crystal & symmetry & system & functional & result \\
\hline
ZnCd2STe2 & P3m1 & (11-20) facet, 4.3 Å film & PBEsol & calculated band gap 2.1 eV \\
TiHf2S6 & C2/m & nanosheet, 1 layer & PET-MAD-S 1.6+D3(BJ) (machine-learned potential) & E_form -1.7 eV/atom \\